According to r²SCAN, the (001) surface of Ir5Rh4 [No. 139] (7.6 Å film) has a mean distance to the nearest neighbour of 2.633 Å, a distance between the film's outermost nuclei of 5.629 Å and a shortest distance between two atoms of 2.619 Å. According to r²SCAN, RbScGaF7 [No. 38] has an electron effective mass of 0.65 electron masses. At the PBEsol+DMFT level, the Pb_Ta defect in TaMn2Ge [No. 123] (1 in 8) shows a largest lasting moment of a d shell in the paramagnet of 0.700 μB and a largest instantaneous moment of a d shell of 1.999 μB. According to OFR2, a thin (001)-oriented layer of YAgS2 (about 12 Å thick (on the ordered crystal's own axes), with Te for the outermost S) has an electron affinity of 3.84 eV. At the mBEEF level, a neutral Zn interstitial in MgZn5S5Te [P3m1] (48-atom cell, from the pure elements) (remark: doubtful: it includes the strain energy of another functional's geometry) shows a formation energy of 2.21 eV. According to r²SCAN, the (100) surface of LaZnSi [No. 119] (4.2 Å film) has a surface energy of 1.20 J/m². At the r²SCAN level, Nb3VO8 [Pm] (remark: doubtful) shows a density of states within about 0.4 eV of the Fermi level of 0.403 states/eV per atom. At the LDA level, SrHg3 [No. 194] shows a density of states within about 0.4 eV of the Fermi level of 0.439 states/eV per atom.